DFT results

Task: estimate the DFT (LDA) result for a (101) film of Mg2Pt4Pd2B (about 9 Å thick ({111} on the underlying cubic axes), with Hg for the outermost Mg).
Answer: work function 5.5 eV